First-principles data

TaCu3Te4 (No. 215), temperature: 600, bands: hse06, carriers: electrons, doping: 19
functional: perturbation theory (r²SCAN)
optical dielectric constant (AMSET input): 8.4

Au3AsS3 (No. 215)
functional: perturbation theory (r²SCAN)
optical dielectric constant (AMSET input): 4.9

Zn3MgSb4 (No. 7), temperature: 600, bands: hse06, carriers: holes, doping: 19
functional: perturbation theory (r²SCAN)
optical dielectric constant (AMSET input): 19.1

cinnabar HgTe, temperature: 300, bands: hse06, carriers: holes, doping: 19
functional: perturbation theory (r²SCAN)
optical dielectric constant (AMSET input): 14.6